DFT results

[r2SCAN] a-InGaZnO4 (low density, 4.75 g/cc), O atom (bonded to 3 In; 3.12 Å from the defect) at an O vacancy holding one H (charge +1; as H on metal; the missing O was bonded to 2 In, 1 Ga and 1 Zn; nearest metals Zn at 2.1 Å, Ga at 2.2 Å, In at 2.6 Å, In at 2.7 Å and Ga at 3.3 Å) (remark: such values missed their lab check; a learned potential made the glass): quadrupole coupling C_Q of ¹⁷O = 5.25 MHz, field-gradient asymmetry η = 0.62